At the B3PW91 level, neutral potassium on the rubidium site in Cs4KRbSb2 [P-6m2, no. 187] (32-atom simulation cell) shows a calculated largest energy gap near the Fermi level of 1.121 eV and a calculated electronic gap between occupied and empty levels of 1.121 eV.
According to PBEsol, La8IrRuZn6 [Cmmm] has a cell volume per atom of 24.2 Å³/atom.
According to LDA, neutral V_Ti (next to 3 S and 3 Se) in trigonal S3SeSnTi [P3m1] (periodic cell with 36 atoms) has a calculated electronic gap between occupied and empty levels of 0.115 eV.
According to r²SCAN, neutral Si_Ge (site 1 of 3) in orthorhombic C2Ge6Si7Sn [Imm2] (pure-element reservoirs, 32-atom supercell) has a formation energy E_f of -0.09 eV.
According to r²SCAN, O substituting for P in BaPd2P4 [I4/mmm] (1 in 16) has a substitution energy of -0.56 eV.
According to PBEsol, In_Hf in tetragonal GeHf2 [I4/mcm] (1 in every 16 substituted) has a mean density of states in a window of roughly ±0.4 eV centred on EF of 0.503 states/eV per atom.
At the r²SCAN level, Li substituting for Sn in Ta3Sn [Pm-3n] (1 in 8) shows a lattice parameter along the a axis of 5.280 Å, an average of the 12 shortest interatomic distances from the doping site of 2.906 Å and a relative change in volume per atom of -0.772 %.
At the PBEsol level, Pt4Pd3Al [Fmmm] shows a cell volume per atom of 14.6 Å³/atom.
According to r²SCAN, In_Sb in cubic Rh7Sb6Yb4 [Im-3m] (1 in every 24 substituted) has a substitution energy of 0.57 eV.
According to r²SCAN, Hf_Y in cubic IrNiY2 [Fm-3m] (1 in every 16 substituted) has a substitution energy of -0.16 eV.
At the HSE06 level, Zn_Au in tetragonal AgAuCuPd [P4mm] (1 in every 8 substituted) shows a mean density of states in a window of roughly ±0.4 eV centred on EF of 0.216 states/eV per atom.
At the r²SCAN level, neutral V_Mn (site 1 of 4) in trigonal AlMn8Ti3 [P3m1] (periodic cell with 36 atoms) (remark: doubtful: the cells may be in different spin or electronic states, so their differences needn't come from the stated change) shows a mean density of states in a window of roughly ±0.4 eV centred on EF of 0.878 states/eV per atom and a net spin magnetisation per cell of 13.29 μ_B.